SiO2/Si0.75Ge0.25(001) interface with the Si0.75Ge0.25 strained to Si, Si dangling bond (backed by two Si and one Ge, a model of the Pb1 centre) near the interface, 1.0 Å into the Si0.75Ge0.25 from interface 1
functional: HSE06 hybrid DFT
remark: one site in one model; this method failed its lab check on Si and SiC
energy of the 0/-1 transition level relative to the valence-band edge of Si0.75Ge0.25: 0.79 eV
EC − Et (0/-1, Si0.75Ge0.25): 0.13 eV
thermodynamic transition level ε(0/-1) relative to the valence band maximum of amorphous SiO2: 4.53 eV
depth of the (0/-1) defect level below the conduction band edge of amorphous SiO2: 2.94 eV

Ge vacancy near the interface of pseudomorphic Si0.75Ge0.25 on Si(001), 2.1 Å into the Si0.75Ge0.25 from interface 1, at a site bonded to 4 Si
functional: HISS
remark: one site in one model; a nearby site is lower; a lower state of another sort isn't counted; the same calculation in HSE06 missed its lab check
energy of the +1/0 transition level relative to the valence-band edge of Si0.75Ge0.25: 0.12 eV
energy of the 0/-1 transition level relative to the valence-band edge of Si0.75Ge0.25: 0.65 eV
energy of the -1/-2 transition level relative to the valence-band edge of Si0.75Ge0.25: 0.84 eV

interstitial hydrogen near the interface of a HfO2/SiO2 stack on Si0.75Ge0.25(001) strained to the Si lattice, 1.6 Å into the amorphous SiO2 from interface 1, the upper (001) face of Si0.75Ge0.25 against SiO2, bonded to 1 O at charge +1, bonded to 1 Si at charge -1
functional: HSE06 hybrid DFT
remark: one site in one model; one charge is only metastable; a lower state of another sort isn't counted; its depth differs with its charge; this method missed its lab check
energy of the +1/-1 transition level relative to the valence-band edge of Si0.75Ge0.25: -0.09 eV
EC − Et (+1/-1, Si0.75Ge0.25): 1.00 eV
thermodynamic transition level ε(+1/-1) relative to the valence band maximum of amorphous SiO2: 4.01 eV
depth of the (+1/-1) defect level below the conduction band edge of amorphous SiO2: 3.46 eV
thermodynamic transition level ε(+1/-1) relative to the valence band maximum of amorphous HfO2: 3.36 eV
depth of the (+1/-1) defect level below the conduction band edge of amorphous HfO2: 2.19 eV